First-principles data

Within DFT (r2SCAN), CsReF6 (R-3) is found to have a root-mean-square displacement of Cs along one axis at 0 K of 0.052 angstrom, a root-mean-square displacement of Re along one axis at 0 K of 0.041 angstrom and a root-mean-square displacement of F along one axis at 0 K of 0.081 angstrom.

Within DFT (r2SCAN), Al₂Ag₂Se₃S (C2) is found to have a root-mean-square displacement of Ag along one axis at 0 K of 0.055 angstrom, a root-mean-square displacement of Al along one axis at 0 K of 0.053 angstrom, a root-mean-square displacement of Se along one axis at 0 K of 0.045 angstrom and a root-mean-square displacement of S along one axis at 0 K of 0.054 angstrom.

Within DFT (r2SCAN), Ga₅As₃S₃ (Pmm2) is found to have a root-mean-square displacement of Ga along one axis at 0 K of 0.044 angstrom, a root-mean-square displacement of As along one axis at 0 K of 0.040 angstrom and a root-mean-square displacement of S along one axis at 0 K of 0.054 angstrom.

Within DFT (r2SCAN), AgMnLa₂As₂O₂ (P4̄m2) is found to have a root-mean-square displacement of La along one axis at 0 K of 0.034 angstrom, a root-mean-square displacement of Mn along one axis at 0 K of 0.047 angstrom, a root-mean-square displacement of Ag along one axis at 0 K of 0.046 angstrom, a root-mean-square displacement of As along one axis at 0 K of 0.045 angstrom and a root-mean-square displacement of O along one axis at 0 K of 0.058 angstrom.

Within r²SCAN+rVV10, Cd₂MgTe₃ (Cc) is found to have a root-mean-square displacement of Mg along one axis at 0 K of 0.064 angstrom, a root-mean-square displacement of Cd along one axis at 0 K of 0.049 angstrom and a root-mean-square displacement of Te along one axis at 0 K of 0.043 angstrom.

Ni₂MnTi₃P₆O₂₄ (R3) was studied in r²SCAN+U, where its root-mean-square displacement of Ni along one axis at 0 K equals 0.044 angstrom, its root-mean-square displacement of Mn along one axis at 0 K equals 0.043 angstrom, its root-mean-square displacement of Ti along one axis at 0 K equals 0.038 angstrom, its root-mean-square displacement of P along one axis at 0 K equals 0.039 angstrom and its root-mean-square displacement of O along one axis at 0 K equals 0.059 angstrom.

Within DFT (r2SCAN), IrRhMg₂O₆ (R3) is found to have a root-mean-square displacement of Mg along one axis at 0 K of 0.050 angstrom, a root-mean-square displacement of Rh along one axis at 0 K of 0.029 angstrom, a root-mean-square displacement of Ir along one axis at 0 K of 0.025 angstrom and a root-mean-square displacement of O along one axis at 0 K of 0.053 angstrom.

Within r²SCAN+rVV10, Mg₅Te₄S (I4̄m2) is found to have a root-mean-square displacement of Mg along one axis at 0 K of 0.063 angstrom, a root-mean-square displacement of Te along one axis at 0 K of 0.045 angstrom and a root-mean-square displacement of S along one axis at 0 K of 0.057 angstrom.

hexagonal niobium disilicide was studied in DFT (r2SCAN), where its root-mean-square displacement of Nb along one axis at 0 K equals 0.030 angstrom and its root-mean-square displacement of Si along one axis at 0 K equals 0.047 angstrom.

yttrium chromate(V) (I4₁22) was studied in r²SCAN+U, where its root-mean-square displacement of Y along one axis at 0 K equals 0.036 angstrom, its root-mean-square displacement of Cr along one axis at 0 K equals 0.037 angstrom and its root-mean-square displacement of O along one axis at 0 K equals 0.061 angstrom.

dibismuth triselenide (P2₁/m) was studied in r²SCAN+rVV10, where its root-mean-square displacement of Bi along one axis at 0 K equals 0.038 angstrom and its root-mean-square displacement of Se along one axis at 0 K equals 0.046 angstrom.

Within r²SCAN+U, V₃NbO₈ (Cm) is found to have a root-mean-square displacement of Nb along one axis at 0 K of 0.031 angstrom, a root-mean-square displacement of V along one axis at 0 K of 0.038 angstrom and a root-mean-square displacement of O along one axis at 0 K of 0.057 angstrom.

HgIn4As4Se (R3m) was studied in r²SCAN+rVV10, where its root-mean-square displacement of Hg along one axis at 0 K equals 0.048 angstrom, its root-mean-square displacement of In along one axis at 0 K equals 0.043 angstrom, its root-mean-square displacement of As along one axis at 0 K equals 0.044 angstrom and its root-mean-square displacement of Se along one axis at 0 K equals 0.046 angstrom.

Within r²SCAN+rVV10, GePO₃F (P2₁/c) is found to have a root-mean-square displacement of Ge along one axis at 0 K of 0.046 angstrom, a root-mean-square displacement of P along one axis at 0 K of 0.045 angstrom, a root-mean-square displacement of O along one axis at 0 K of 0.064 angstrom and a root-mean-square displacement of F along one axis at 0 K of 0.069 angstrom.

Within DFT (r2SCAN), WPdSrO₆ (P312) is found to have a root-mean-square displacement of Sr along one axis at 0 K of 0.042 angstrom, a root-mean-square displacement of Pd along one axis at 0 K of 0.032 angstrom, a root-mean-square displacement of W along one axis at 0 K of 0.030 angstrom and a root-mean-square displacement of O along one axis at 0 K of 0.057 angstrom.

R-diniobium pentoxide was studied in DFT (r2SCAN), where its root-mean-square displacement of Nb along one axis at 0 K equals 0.032 angstrom and its root-mean-square displacement of O along one axis at 0 K equals 0.060 angstrom.

Within r²SCAN+U, PtFeMg₂O₆ (R3) is found to have a root-mean-square displacement of Mg along one axis at 0 K of 0.050 angstrom, a root-mean-square displacement of Fe along one axis at 0 K of 0.039 angstrom, a root-mean-square displacement of Pt along one axis at 0 K of 0.025 angstrom and a root-mean-square displacement of O along one axis at 0 K of 0.053 angstrom.

Within r²SCAN+rVV10, CuAu-ordered CuAlSe2 (P-4m2) is found to have a root-mean-square displacement of Cu along one axis at 0 K of 0.057 angstrom, a root-mean-square displacement of Al along one axis at 0 K of 0.054 angstrom and a root-mean-square displacement of Se along one axis at 0 K of 0.046 angstrom.

InFeBa₂O₅ (Cmc2₁) was studied in r²SCAN+U, where its root-mean-square displacement of Ba along one axis at 0 K equals 0.037 angstrom, its root-mean-square displacement of Fe along one axis at 0 K equals 0.041 angstrom, its root-mean-square displacement of In along one axis at 0 K equals 0.035 angstrom and its root-mean-square displacement of O along one axis at 0 K equals 0.060 angstrom.

Within r²SCAN+rVV10, Mg₂TeSe (Cm) is found to have a root-mean-square displacement of Mg along one axis at 0 K of 0.062 angstrom, a root-mean-square displacement of Te along one axis at 0 K of 0.044 angstrom and a root-mean-square displacement of Se along one axis at 0 K of 0.047 angstrom.

Within DFT (r2SCAN), GaNiS₂ (I2₁2₁2₁) is found to have a root-mean-square displacement of Ni along one axis at 0 K of 0.049 angstrom, a root-mean-square displacement of Ga along one axis at 0 K of 0.044 angstrom and a root-mean-square displacement of S along one axis at 0 K of 0.049 angstrom.

AlGaMgTeSe₃ (P1) was studied in r²SCAN+rVV10, where its root-mean-square displacement of Mg along one axis at 0 K equals 0.062 angstrom, its root-mean-square displacement of Ga along one axis at 0 K equals 0.045 angstrom, its root-mean-square displacement of Al along one axis at 0 K equals 0.054 angstrom, its root-mean-square displacement of Te along one axis at 0 K equals 0.041 angstrom and its root-mean-square displacement of Se along one axis at 0 K equals 0.045 angstrom.

V₄CaO₁₀ (Pmm2) was studied in r²SCAN+U, where its root-mean-square displacement of Ca along one axis at 0 K equals 0.049 angstrom, its root-mean-square displacement of V along one axis at 0 K equals 0.040 angstrom and its root-mean-square displacement of O along one axis at 0 K equals 0.061 angstrom.

Within DFT (r2SCAN), RuCaF₆ (R3̄) is found to have a root-mean-square displacement of Ca along one axis at 0 K of 0.054 angstrom, a root-mean-square displacement of Ru along one axis at 0 K of 0.040 angstrom and a root-mean-square displacement of F along one axis at 0 K of 0.073 angstrom.